{"compound": "adsorption of Si2H6 on Ta-terminated θ-TaN(0001) (bare)", "system": "intact molecule, surface coverage 1.12 nm^-2", "method": "RPBE", "remark": "the same calculation in r2SCAN+rVV10 missed its lab check; partly dissociated, with a bond stretched by over 18%; the surface is metastable, as it has a lower form; at best metastable, as a reacted form is lower in r2SCAN+rVV10", "adsorption energy (negative if bound) [eV]": -4.33}